{"compound": "ordered K₂.₅Na₀.₅OBr", "space_group": "#38", "method": "r²SCAN+rVV10", "average electron effective mass [m_0]": 0.40}
{"compound": "Cl₆CoSc", "space_group": "#5", "method": "r²SCAN+U+rVV10", "average electron effective mass [m_0]": 5.30}
{"compound": "Dy₃Na₃Se₈Sn", "space_group": "#166", "method": "r²SCAN+rVV10", "average electron effective mass [m_0]": 0.25}
{"compound": "CaCs₂Te₄Th", "space_group": "#10", "method": "r²SCAN+rVV10", "average electron effective mass [m_0]": 0.67}
{"compound": "Lu3BiO3", "space_group": "C2/m", "method": "DFT (r2SCAN)", "average electron effective mass [m_0]": 3.20}
{"compound": "FKNb₂O₆Sr", "space_group": "#71", "method": "DFT (r2SCAN)", "average electron effective mass [m_0]": 0.58}
{"compound": "Cl₉CuK₃Mg₂", "space_group": "#12", "method": "DFT (r2SCAN)", "average electron effective mass [m_0]": 4.60}
{"compound": "As₄Ge₂Sn", "space_group": "#111", "method": "r²SCAN+rVV10", "average electron effective mass [m_0]": 0.24}